Computed values

[r2SCAN meta-GGA] barium lutetium silver sulfide (BaLuAgS3) in Cmcm, (001) plane strained biaxially by +1%, remaining dimensions unchanged: calculated minimum vertical band gap = 2.205 eV
[CAM-B3LYP] Rb2TaSBr5 in I4mm: calculated minimum vertical band gap = 5.811 eV
[WC] HgTl2PbBr4 in C2/m: calculated minimum vertical band gap = 2.112 eV
[LAK] Ag3NO3Se in R3c, +1.5% uniaxial deformation along [1-100]: calculated minimum vertical band gap = 1.140 eV
[r2SCAN-L] tetragonal WO3 in P4/ncc, +2.4% uniaxial deformation along [100]: calculated minimum vertical band gap = 1.077 eV [measured: unstrained WO3 (P21/c): smallest direct gap 3.5 eV (direct optical gap, photoelectrochemical)]
[HSE06 hybrid DFT] magnesium carbide (MgC2) in P4_2/mnm: calculated minimum vertical band gap = 4.017 eV
[PBE0] tetragonal InAgSe2: calculated minimum vertical band gap = 1.569 eV [measured: band gap 1.24 eV (chalcopyrite, 300 K)]
[DD-RSH-CAM] C8H10ClN3O in P-1, under an applied pressure of 1 GPa: calculated minimum vertical band gap = 5.169 eV
[HSE06 hybrid DFT] Sc2KRbSb2O in I4mm: calculated minimum vertical band gap = 0.531 eV
[rev-vdW-DF2] SnBr2I2 in C2/c, under an applied pressure of 0.5 GPa: calculated minimum vertical band gap = 1.664 eV
[MS2] tin arsenide (Sn3As4) in P-43m, under an applied pressure of 2 GPa: calculated minimum vertical band gap = 0.857 eV
[r2SCAN meta-GGA] gallium aluminum arsenide (Ga5Al3As8) in R3m: calculated minimum vertical band gap = 1.216 eV
[DFT-LDA] AlBN2 in P3m1, (0001) plane strained biaxially by +1.5%, remaining dimensions unchanged: calculated minimum vertical band gap = 5.211 eV
[evGW@r2SCAN] Rb2TeO2F4 in I4/m, -2.25% uniaxial deformation along [100]: calculated minimum vertical band gap = 8.520 eV, optical transition energy (median) = 18.81 eV
[DFT-LDA] barium strontium lead sulfide (BaSrPb2S4) in P2/m, lattice parameters set to BaSrPb2Se4 values: calculated minimum vertical band gap = 1.523 eV
[HSE06 hybrid DFT] MgPbAsO4F in C2/c: calculated minimum vertical band gap = 4.928 eV, harmonic average of the effective mass of holes over crystal directions = 1.866 m0